First-principles data

At the r2SCAN+rVV10 level, a random mixed crystal of ZnSnₓGe₁₋ₓAs₂ (x = 0.125) [I4̄2d] shows a mixing enthalpy ΔH_mix of 3.6 meV atom⁻¹, an alloy interaction parameter of 0.133 eV per shared site, a ρ_calc of 5.39 g cm⁻³ and a relative excess volume V^E/V_Vegard of 0.1 %.